Simulation summary

a-InGaZnO₄ (low density, 5.53 g/cc), O atom (bonded to 3 In and 1 Ga; 3.03 Å from the defect) at an O vacancy (charge 0; the missing O was bonded to 4 In; nearest metals In at 2.0 Å, In at 2.1 Å, In at 2.5 Å, In at 2.5 Å and Ga at 3.5 Å) by r²SCAN (remark: such values missed their lab check; a learned potential made the glass) → oxygen-17 quadrupolar coupling C_Q -2.55 MHz, EFG asymmetry parameter η 0.84